Calculated properties

Task: estimate the r2SCAN+SOC result for a neutral Ga-on-Y antisite in YGa5Al (space group P4/mmm) (28-atom cell).
Answer: DOS near EF (about ±0.4 eV) 0.365 states/eV per atom

Q: What does GGA-PBEsol give for Pb at the Bi position (Pb_Bi) (site 2 of 2) in BiBaO3 (space group No. 2) (substituted fraction x = 1/6)?
A: The DOS near EF (about ±0.4 eV) is 0.128 states/eV per atom.